Calculated properties

(100) TiMnO$_{4}$ surface (I$\bar{4}$m2, no. 119), 7.4 Å film by r²SCAN => mean nearest-neighbour (NN) spacing 1.835 Å, distance between the top and bottom atomic planes of the slab 5.971 Å, minimum nearest-neighbour distance 1.780 Å